Calculated properties

rhombohedral LiBiS<sub>2</sub> in No. 166, wavelength: 248
functional: HSE06 with independent particles
optical absorption coefficient at 248 nm (HSE06 bands): 150.38 per μm
electronic contribution to the relative permittivity from HSE06 bands at the independent-particle level: 8.81

wurtzite ZnSe in No. 186, wavelength: 248
functional: HSE06 with independent particles
optical absorption coefficient at 248 nm (HSE06 bands): 42.32 per μm
electronic contribution to the relative permittivity from HSE06 bands at the independent-particle level: 5.71
lab value: ZnSe (F-43m): electronic permittivity 5.75 (286 K)